Computed values

In3AlSbAs3 (space group Amm2) by r²SCAN => formation energy -0.37 eV/atom
HfTi4C2N3 (space group C2/m) by r²SCAN+SOC (remark: doubtful: it includes the strain energy of another functional's geometry) => formation energy -1.61 eV/atom
Sc2Sb2Se3Te3 (space group Cm) by vdW-DF3-opt1 (remark: doubtful: it includes the strain energy of another functional's geometry) => formation energy -0.76 eV/atom
Sc4TeSe (space group Cmcm) by r²SCAN => formation energy -0.96 eV/atom
Li2Pb2S3 (space group C2/m) by GAM => formation energy -0.71 eV/atom
Au2AgZn (space group R-3m) by HSE (remark: doubtful: it includes the strain energy of another functional's geometry) => formation energy -0.10 eV/atom
Fr2BiF6 (space group P-3m1) by PET-MAD-S 1.6 (machine-learned potential) => formation energy -2.80 eV/atom
Cd3O2S (space group Cc) by HSE => formation energy -0.91 eV/atom
CsRbSrSn2S4 (space group Cm) by DFT-LDA => formation energy -1.35 eV/atom
Sr5CaZn4 (space group P4/mmm) by rev-vdW-DF2 (remark: doubtful: it includes the strain energy of another functional's geometry) => formation energy -0.19 eV/atom
ZrAu (space group P4/nmm) by DFT-LDA (remark: doubtful: it includes the strain energy of another functional's geometry) => formation energy -0.57 eV/atom
Rh7Co2 (space group P-31m) by SevenNet-l3i5 (machine-learned potential) (remark: not the ground state) => formation energy 0.06 eV/atom
Be2ZnTe3 (space group Cc) by PBEsol+D3(BJ) (remark: doubtful: it includes the strain energy of another functional's geometry) => formation energy -0.29 eV/atom
W2Re2MoS6Se4 (space group Cm) by rev-vdW-DF2 => formation energy -0.62 eV/atom
Nb2VMo5 (space group I4/mmm) by HSE => formation energy -0.10 eV/atom
RuCo4Rh4 (space group Cm) by TM (remark: doubtful: it includes the strain energy of another functional's geometry) => formation energy 0.11 eV/atom
Al2In3GaN2As4 (space group Cm) by r²SCAN => formation energy -0.17 eV/atom
HfN (space group P63/mmc) by PET-OMat-S (machine-learned potential) => formation energy -1.77 eV/atom [measured: HfN (B1, Fm-3m): formation enthalpy -88.2 kcal/mol (298 K)]
Cd2Si2SbAs3 (space group C2) by r²SCAN => formation energy -0.13 eV/atom
Pb2HgSnTe3Se (space group Pm) by GGA-PBEsol => formation energy -0.28 eV/atom
YSbO3 (space group R3m) by WC (remark: doubtful: it includes the strain energy of another functional's geometry) => formation energy -2.46 eV/atom
Hf3Cu4Si4 (space group Immm) by r²SCAN => formation energy -0.53 eV/atom
AgAuCuSn (space group P21/m) by GGA-PBEsol => formation energy -0.04 eV/atom
Ta2Se3S3 (space group Pm) by DFT-LDA (remark: doubtful: it includes the strain energy of another functional's geometry) => formation energy -0.88 eV/atom